{"compound": "the Σ17 (223)[1-10] symmetric tilt grain boundary in CsCl-type RhAl", "method": "GGA-PBEsol", "remark": "not checked against measurements", "grain boundary energy [J/m²]": 1.599}
{"compound": "Σ19 (331)[1-10] symmetrical tilt grain boundary in body-centered cubic niobium", "method": "RPBE", "remark": "the same calculation in r2SCAN missed its lab check; may depend on the cell's size", "grain boundary energy [J/m²]": 1.103}
{"compound": "Σ9 (771)/(-5-57)[1-10] asymmetric tilt grain boundary in diamond-cubic Si", "method": "HSE", "remark": "not checked against measurements; a lower structure may exist; may depend on the cell's size", "grain boundary energy [J/m²]": 0.514}
{"compound": "(11-21)[1-100] symmetric tilt grain boundary of hcp Zr", "method": "r²SCAN", "remark": "this method missed its lab check", "grain boundary energy [J/m²]": 0.258, "excess volume per area [Å]": -0.05}